{"formula": "tetragonal RaTeI", "sg": "P4bm, #100", "xc": "hybrid DFT (HSE06)", "calculated least direct gap [eV]": 1.49}
{"formula": "huntite-type terbium aluminum borate", "xc": "Boltzmann equation in r²SCAN", "share of the lattice thermal conductivity that is tunnelling between modes in r2SCAN at 300 K [%]": 6, "mean lattice thermal conductivity at 300 K by the Boltzmann equation in r2SCAN [W/(m K)]": 10.14, "ratio of the best direction's lattice thermal conductivity to the worst's at 300 K by the Boltzmann equation in r2SCAN": 1.03, "lattice thermal conductivity in its worst direction at 300 K by the Boltzmann equation in r2SCAN [W/(m K)]": 10.05, "mean width of the phonons, as a share of their frequency, in r2SCAN at 300 K [%]": 1.0}